Sn_Ru at the Σ5(310)[001] STGB in RuAl (CsCl structure), areal solute density 1.18 atoms/nm² by DFT (r2SCAN) (remark: not checked against measurements) → segregation energy from the same sort of site in bulk RuAl (negative if bound) at the most stable site -0.87 eV